DFT results

We ran r2SCAN+rVV10 on a shorted capacitor of polar (Pca21) Hf0.5Zr0.5O2 (001) between Hf(0001) electrodes (8 cation planes thick, ordered alloy, hcp Hf strained to fit the film, abrupt single-domain model, polarization counted from cubic fluorite, polarized from bottom to top, with one O moved from the film's outermost layer into the electrode at the bottom interface, one per 79 Å², neutral cell) (remark: not checked against measurements; the electrode is strained by up to 5.1%) and found that its relaxed vacancy–Zr nearest-neighbor distance is 2.16 Å, its relaxed vacancy–O nearest-neighbor distance is 2.72 Å, its relaxed vacancy–Hf nearest-neighbor distance is 2.02 Å and its equilibrium distance from the moved O to the nearest Hf is 2.17 Å. We ran r2SCAN+rVV10 on a short-circuited Ta(110)/Hf0.5Zr0.5O2(001)/Ta(110) capacitor with a polar Pca2_1 film (8 cation planes thick, ordered alloy, bcc Ta strained to fit the film, abrupt single-domain model, polarization counted from cubic fluorite, polarized from bottom to top, with one O moved from the film's outermost layer into the electrode at the top interface, one per 79 Å², neutral cell) (remark: not checked against measurements) and found that its relaxed vacancy–Zr nearest-neighbor distance is 2.10 Å, its relaxed vacancy–Ta nearest-neighbor distance is 2.16 Å, its relaxed vacancy–O nearest-neighbor distance is 2.06 Å, its relaxed vacancy–Hf nearest-neighbor distance is 2.13 Å and its equilibrium distance from the moved O to the nearest Ta is 2.07 Å.